Calculated properties

At the HSE06 level, Al₄Ga₃Ba₂Ge in P-4m2 shows an average volume per atom of 22.8 Å³ per atom.

According to r2SCAN, Pu4SeS3 in Pm-3m (+1.6% biaxial strain in the (001) plane) has an average volume per atom of 23.9 Å³ per atom.

At the r²SCAN+D3(BJ) level, C₈H₁₈N₂Te₄ in C2/m shows an average volume per atom of 13.8 Å³ per atom.

According to r2SCAN, SnGeSi₄C₄ in Cm (at 6 GPa) has an average volume per atom of 12.6 Å³ per atom.

At the PET-OMAD-S (machine-learned potential) level, AlGaAsSb in P2/m shows an average volume per atom of 26.4 Å³ per atom.

At the optPBE-vdW level, W3Se4STe in Cm (at 1 GPa) shows an average volume per atom of 21.6 Å³ per atom.

At the PET-OMat-S (machine-learned potential) level, Al₅Cu₂Ni₂Ru in P4mm shows an average volume per atom of 12.8 Å³ per atom.

According to PBEsol, AgOsTaO₆ in P312 has an average volume per atom of 12.4 Å³ per atom.

At the HSE06 level, Zn₂HgTe₃ in Cm (Cm order) shows an average volume per atom of 31.0 Å³ per atom.

According to LDA, SnSc₂Sb in Cmcm has an average volume per atom of 23.0 Å³ per atom.

At the PBEsol level, La3MnAlS7 in P63 (spins alternating (0001) planes) shows an average volume per atom of 21.9 Å³ per atom.

At the r2SCAN level, Al₃Co₆Y₂B in P-6m2 (-3% uniaxial strain along [0001]) (remark: doubtful) shows an average volume per atom of 13.6 Å³ per atom.